{"formula": "c-boron nitride", "case": "vacancy-O pair (V_B–O_N), charge -1, spin 1/2, about Cs symmetry, nucleus: B with 4 N at 1.47 to 1.59 Å, 3.06 Å from the atom with the most spin, mean of 2 alike", "xc": "r2SCAN on HSE06 geometries", "quadrupole coupling eQVzz/h of ¹¹B [MHz]": -1.30, "net spin on the atom (in its Voronoi cell) [electrons]": -0.003}